Simulation summary

| Formula | Symmetry | System | Functional | Volumetric mass density [g cm⁻³] | avg. NN distance rNN [Å] | a-axis lattice constant [Å] | Lattice constant b [Å] | Lattice parameter c [Å] | Cell angle beta (conventional cell) [°] |
|---|---|---|---|---|---|---|---|---|---|
| Rh2PtTi2Al2 | P21/m | 2 + 2 superlattice | r²SCAN | 8.391 | 2.547 | 7.276 | 4.261 | 7.464 | 109.7 |